## Co7Ni2 in P-31m
r2SCAN results
bare intraband plasma frequency ħω_p: 6.84 eV
energy of the lowest plasmon mode: 12.16 eV
plasmonic figure of merit −ε′/ε″ at 633 nm: 0.61
absorptance averaged over the solar spectrum in the opaque limit: 28 %
daylight transmittance of a 10 nm film: 23 %
width of the hyperbolic region: 0.00 eV

## Sc2PtZn16 in R3m
r2SCAN results
bare intraband plasma frequency ħω_p: 3.48 eV
unscreened plasma energy (minimum over polarisation directions): 3.27 eV
energy of the lowest plasmon mode: 13.05 eV
plasmonic figure of merit −ε′/ε″ at 633 nm: 0.03
absorptance averaged over the solar spectrum in the opaque limit: 36 %
daylight transmittance of a 10 nm film: 22 %

## Zr6RhPt in I4/mmm
r2SCAN results
volume per atom: 20 Å³ per atom

## 8H hexagonal barium manganese trioxide
r2SCAN+U results
bulk modulus: 113 GPa

## C3H6ClNO in P21/c
r2SCAN+rVV10 shifted to the HSE06 gap results
static refractive index n(0): 1.61
optical dielectric constant: 2.58
index of refraction at 589 nm: 1.62
zero-frequency electronic birefringence Δn(0): 0.087
optical anisotropy Δn (589 nm): 0.093
Abbe number: 57

## NaLi2PuBr6 in R3
r2SCAN+rVV10 results
volume per atom: 28 Å³ per atom

## Cu2Au4AlSn in R-3m
r2SCAN results
Bader partial charge averaged over Cu sites: 0.34 e
Bader partial charge averaged over Au sites: -0.85 e
Bader partial charge averaged over Al sites: 2.00 e
Bader partial charge averaged over Sn sites: 0.73 e

## LaW2B6 in Immm
r2SCAN results
mean La Bader volume: 18.1 Å³
mean W Bader volume: 12.9 Å³
mean B Bader volume: 8.8 Å³

## TiIrSn in Pnma
r2SCAN results
volume-specific absorption cross-section σ_abs/V of a small sphere in H₂O (400–700 nm): 11 μm²/μm³
volume-specific absorption cross-section σ_abs/V of a small sphere in H₂O (700–1350 nm): 3.9 μm²/μm³

## Na2AgCaF6 in P1
r2SCAN results
minimum Ag–F interatomic distance: 2.11 Å
minimum Ca–F interatomic distance: 2.18 Å
minimum Na–F interatomic distance: 2.20 Å

## BaLaPd2 in P21/m
r2SCAN results
stiffness coefficient c44: 17.7 GPa
stiffness coefficient c55: 15.7 GPa
stiffness coefficient c66: 24.7 GPa
stiffness coefficient c15: -0.2 GPa
stiffness coefficient c25: -0.7 GPa
stiffness coefficient c35: -2.4 GPa

## ZrAuIn in P63/mmc
r2SCAN results
minimum Au–In interatomic distance: 2.73 Å
dNN(Zr–Zr): 3.11 Å